Calculated properties

r²SCAN, for the best-conducting or the mean polarisation run on K3Mo4O12 (Im-3m) finished: energy of the lowest plasmon for the best-conducting or the mean polarisation = 1.97 eV
r²SCAN, for the best-conducting or the mean polarisation run on CaNd3Sc4Te8 (R3m) (remark: above a zero of ε1 at 0.28 eV that is too damped to count) finished: energy of the lowest plasmon for the best-conducting or the mean polarisation = 15.59 eV
r²SCAN, for the best-conducting or the mean polarisation run on CaTi3N4 (P63/mmc) (remark: above a zero of ε1 at 0.40 eV that is too damped to count) finished: energy of the lowest plasmon for the best-conducting or the mean polarisation = 13.21 eV
PBEsol, for the best-conducting or the mean polarisation run on YSiS (P3m1), wavelength: 633, thickness: 10 finished: energy of the lowest plasmon for the best-conducting or the mean polarisation = 1.83 eV
r²SCAN+rVV10, for the best-conducting or the mean polarisation run on PrNdTe2 (R3m) (remark: above a zero of ε1 at 0.27 eV that is too damped to count) finished: energy of the lowest plasmon for the best-conducting or the mean polarisation = 14.74 eV
r²SCAN, for the best-conducting or the mean polarisation run on Na5As3 (P4/mmm) finished: energy of the lowest plasmon for the best-conducting or the mean polarisation = 3.24 eV
r²SCAN, for the best-conducting or the mean polarisation run on LiTi2O4 (Imm2) finished: energy of the lowest plasmon for the best-conducting or the mean polarisation = 2.10 eV
r²SCAN, for the best-conducting or the mean polarisation run on CaLuHf2N4 (R-3m), wavelength: 1240, thickness: 10 finished: energy of the lowest plasmon for the best-conducting or the mean polarisation = 1.81 eV
r²SCAN, for the best-conducting or the mean polarisation run on Mg2ZnGa (I4/mcm) finished: energy of the lowest plasmon for the best-conducting or the mean polarisation = 12.59 eV
r²SCAN, for the best-conducting or the mean polarisation run on LiGa2Al (P4/mmm) finished: energy of the lowest plasmon for the best-conducting or the mean polarisation = 14.21 eV
r²SCAN, for the best-conducting or the mean polarisation run on Mg4Pd3Cu (Im-3m) (remark: above a zero of ε1 at 7.19 eV that is too damped to count) finished: energy of the lowest plasmon for the best-conducting or the mean polarisation = 12.17 eV
r²SCAN, for the best-conducting or the mean polarisation run on SmAl2C2 (Pnma) (remark: above a zero of ε1 at 1.55 eV that is too damped to count) finished: energy of the lowest plasmon for the best-conducting or the mean polarisation = 17.74 eV
r²SCAN, for the best-conducting or the mean polarisation run on Ac3Os (R-3c), wavelength: 633, thickness: 10 (remark: above a zero of ε1 at 0.83 eV that is too damped to count) finished: energy of the lowest plasmon for the best-conducting or the mean polarisation = 10.71 eV
r²SCAN, for the best-conducting or the mean polarisation run on cubic TaC, wavelength: 633, thickness: 10 (remark: above a zero of ε1 at 2.72 eV that is too damped to count) finished: energy of the lowest plasmon for the best-conducting or the mean polarisation = 18.51 eV
r²SCAN, for the best-conducting or the mean polarisation run on AgZnAl4 (P63/mmc) finished: energy of the lowest plasmon for the best-conducting or the mean polarisation = 15.17 eV
PBEsol, for the best-conducting or the mean polarisation run on Sr2AlRhO6 (Fm-3m), wavelength: 555, thickness: 200 finished: energy of the lowest plasmon for the best-conducting or the mean polarisation = 1.35 eV
PBEsol, for the best-conducting or the mean polarisation run on Ca4TlPb3 (Im-3m), wavelength: 800, thickness: 10 finished: energy of the lowest plasmon for the best-conducting or the mean polarisation = 11.17 eV
r²SCAN, for the best-conducting or the mean polarisation run on CeTiN2 (Pnma), wavelength: 5000, thickness: 10 (remark: above a zero of ε1 at 0.32 eV that is too damped to count) finished: energy of the lowest plasmon for the best-conducting or the mean polarisation = 13.66 eV
r²SCAN, for the best-conducting or the mean polarisation run on CsBa5Ta4Nb2O18 (Pmmm) finished: energy of the lowest plasmon for the best-conducting or the mean polarisation = 2.07 eV
r²SCAN+rVV10, for the best-conducting or the mean polarisation run on Ba2MnTe6 (Amm2), wavelength: 633, thickness: 10 (remark: above a zero of ε1 at 2.59 eV that is too damped to count) finished: energy of the lowest plasmon for the best-conducting or the mean polarisation = 12.55 eV
PBEsol, for the best-conducting or the mean polarisation run on K6AlO3 (P-1), wavelength: 633, thickness: 10 finished: energy of the lowest plasmon for the best-conducting or the mean polarisation = 2.25 eV
r²SCAN, for the best-conducting or the mean polarisation run on MgSn2S4 (Fd-3m) finished: energy of the lowest plasmon for the best-conducting or the mean polarisation = 1.19 eV
r²SCAN, for the best-conducting or the mean polarisation run on DyZrPb (P4/nmm) (remark: above a zero of ε1 at 1.07 eV that is too damped to count) finished: energy of the lowest plasmon for the best-conducting or the mean polarisation = 14.47 eV
r²SCAN, for the best-conducting or the mean polarisation run on Mg2Ga (Pnma) finished: energy of the lowest plasmon for the best-conducting or the mean polarisation = 12.74 eV
r²SCAN, for the best-conducting or the mean polarisation run on PdBe2 (P63/mmc) (remark: above a zero of ε1 at 4.37 eV that is too damped to count) finished: energy of the lowest plasmon for the best-conducting or the mean polarisation = 20.64 eV
r²SCAN, for the best-conducting or the mean polarisation run on CrO2 (I4/m) (remark: above a zero of ε1 at 0.50 eV that is too damped to count) finished: energy of the lowest plasmon for the best-conducting or the mean polarisation = 1.80 eV
r²SCAN+rVV10, for the best-conducting or the mean polarisation run on Ca2YSi5 (Amm2) (remark: above a zero of ε1 at 0.82 eV that is too damped to count) finished: energy of the lowest plasmon for the best-conducting or the mean polarisation = 15.35 eV
r²SCAN, for the best-conducting or the mean polarisation run on Mg3VO2N2 (R-3m) (remark: above a zero of ε1 at 0.18 eV that is too damped to count) finished: energy of the lowest plasmon for the best-conducting or the mean polarisation = 1.56 eV
r²SCAN, for the best-conducting or the mean polarisation run on K3BaSi8 (P6/mmm) finished: energy of the lowest plasmon for the best-conducting or the mean polarisation = 2.01 eV
r²SCAN, for the best-conducting or the mean polarisation run on Rb4O (I4/mmm) finished: energy of the lowest plasmon for the best-conducting or the mean polarisation = 2.40 eV
r²SCAN+rVV10, for the best-conducting or the mean polarisation run on LiMgPdAgSb2 (Pmm2) finished: energy of the lowest plasmon for the best-conducting or the mean polarisation = 2.23 eV
r²SCAN, for the best-conducting or the mean polarisation run on Ta2Zn3Al14Ge (P4/nmm) finished: energy of the lowest plasmon for the best-conducting or the mean polarisation = 16.79 eV